{"compound": "ZnO", "system": "complex formed by S substituting for O and Cu substituting for Zn, charge +2, spin 1/2, about C1 symmetry, nucleus: S with 1 O at 1.65 Å, 1 Cu at 2.18 Å and 2 Zn at 2.38 to 2.41 Å, part of the defect, 2.18 Å from the atom with the most spin", "method": "DFT-HSE06", "remark": "the isotropic part lacks core polarization", "³³S principal hyperfine coupling constant of smallest magnitude [MHz]": 19.3, "intermediate-magnitude principal value of the ³³S hyperfine tensor [MHz]": 21.4, "sulfur-33 hyperfine interaction principal value of greatest magnitude [MHz]": 87.6}
{"compound": "quartz (SiO2)", "space_group": "P3221", "system": "complex formed by Zr substituting for Si and S substituting for O, charge +3, spin 1/2, about C1 symmetry, nucleus: S with 1 O at 1.58 Å and 1 Si at 2.34 Å, part of the defect and with the most spin", "method": "DFT-HSE06", "remark": "the isotropic part lacks core polarization", "³³S principal hyperfine coupling constant of smallest magnitude [MHz]": -42.0, "intermediate-magnitude principal value of the ³³S hyperfine tensor [MHz]": -48.4, "sulfur-33 hyperfine interaction principal value of greatest magnitude [MHz]": 197}